DFT results

We ran r2SCAN ΔSCF on r2SCAN+rVV10 geometries on a C atom (bonded to 3 H and C; C-C 1.54 Å; one of 2 alike) of intact adsorbed AlEt3 on hydroxylated m-ZrO₂(1̄11) at a bridging OH coverage of 4.5 nm⁻² (adsorption density 0.75 nm⁻²) (remark: its lab check passed, but had no case like this; a bond of the surface opens) and found that its BE(C 1s) relative to E_vac of the surface prior to adsorption (single-line experimental calibration) is 289.09 eV. When a C atom (in C4F4; bonded to F and C, and to O of the surface) of reacted hexafluorobutadiene (split into C4F4 (on Hf and O) and 2 × F (on Hf)) on clean m-HfO₂(001) (adsorption density 0.95 nm⁻²) is calculated with HSE06 ΔSCF on r2SCAN+rVV10 geometries (remark: its lab check passed, but had no case like this; the surface is metastable, as it has a lower form; other products may be lower; less sure, as electrons probably drifted into a level that the hole pulls down), the BE(C 1s) relative to E_vac of the surface prior to adsorption (single-line experimental calibration) is 296.18 eV. We ran HSE06 ΔSCF on r2SCAN+rVV10 geometries on a C atom (in C3H9O2Si; bonded to 3 H and Si) of the adsorbed product of the step O-H* + SiMe(OMe)3 → O-SiMe(OMe)2* + MeOH on hydroxylated α-cristobalite SiO₂(101) (single silanols, 4.9 OH/nm²) (adsorption density 0.61 nm⁻²) (remark: its lab check passed, but had no case like this; the product may have lower forms) and found that its BE(C 1s) relative to E_vac of the surface prior to adsorption (single-line experimental calibration) is 290.59 eV. When a C atom (in C5HCuF6O2; bonded to O and 2 C; one of 2 alike) of the adsorbed product of the step Si-H* + Cu(hfac)2 → Si-Cu(hfac)* + Hhfac on H–Si(100)(2×1) with one Si–H bond per dimer atom (adsorption density 0.85 nm⁻²) is calculated with r2SCAN ΔSCF on r2SCAN+rVV10 geometries (remark: its lab check passed, but had no case like this; the product may have lower forms; less sure, as electrons probably drifted into a level that the hole pulls down), the BE(C 1s) relative to E_vac of the surface prior to adsorption (single-line experimental calibration) is 291.77 eV.